Simulation summary

MoVS3Se in Pmm2, No. 25, neutral copper in an interstitial position, 24-atom host supercell, chemical potentials taken from the elemental phases
functional: LDA
remark: doubtful: it includes the strain energy of another functional's geometry
formation energy: -0.69 eV

Sc3InGaN5 (010) in Imm2, No. 44, 4.5 Å thick film
functional: MS0
calculated band gap: 1.55 eV

K4LiAg3Se4 in I-42m, No. 121
functional: vdW-DF
electron band mass: 0.19 m0

PbSnSTe (010) in Cm, No. 8, 6.4 Å thick film
functional: HSE
calculated band gap: 0.97 eV

LiMgFeO3 in C2, No. 5, iron-site tin, 1 out of 8
functional: r2SCANh
remark: doubtful: the k-mesh, or the interpolation on it, may be too coarse
calculated energy of the lowest unoccupied state relative to the highest occupied state: 0.249 eV

Sc4ZrNi2Bi in Fmmm, No. 69, bismuth-site antimony, 1 out of 4
functional: optB86b-vdW
remark: doubtful: it includes the strain energy of another functional's geometry
substitution energy: -0.65 eV

KNaPH in P3m1, No. 156
functional: HISS
calculated band gap: 2.15 eV

Ba3MgGe2 in Ibam, (010) surface, 23.0 Å film
functional: HSE
surface energy per unit area: 0.40 J/m²

Ta2Mo3 (0001) in R-3m, No. 166, 4.6 Å thick film
functional: EAM (force field)
surface energy per unit area: 2.68 J/m²

HfZr6N7 in C2/m, No. 12, neutral zirconium vacancy (site 1 of 3), 28-atom host supercell, chemical potentials taken from the elemental phases
functional: TM
remark: doubtful: it includes the strain energy of another functional's geometry
formation energy: 3.38 eV

Cd5HgS4Se2 in P3m1, No. 156, neutral cadmium vacancy (site 4 of 5), 36-atom simulation cell
functional: LDA
remark: doubtful: the moment doesn't fit the electron count, so bands are partly filled on this k-mesh
net spin magnetization integrated over the cell: 1.325 μB
largest atomic spin magnetic moment: 0.241 μB

titanium(IV) oxide-II in Pbcn, No. 60, titanium-site sodium, 1 out of 8
functional: PBE0
calculated energy of the lowest unoccupied state relative to the highest occupied state: 2.644 eV
net spin magnetization integrated over the cell: 3 μB
largest atomic spin magnetic moment: 0.707 μB